* α-cristobalite SiO₂(101) with 4.9 Q³ silanols/nm², F atom (bonded to Si of the surface) of reacted ClF3 (split into ClF2HO (with OH from the slab, with no bond to the surface) and F (on Si)), adsorbate coverage of 0.61 per nm²: r2SCAN+rVV10 (remark: other products may be lower) bond length F-Si (to the surface) 1.58 Å, height above the adsorbate-free surface's top heavy atom -0.3 Å
* diamond cubic elemental silicon, Al_Si-Fᵢ, charge state 0, C1 symmetry: PBEsol at r2SCAN's lattice bond length F-Si (at the defect, 64-site cell, one k-point) 1.718 Å, bond length Al-F (at the defect, 64-site cell, one k-point) 1.813 Å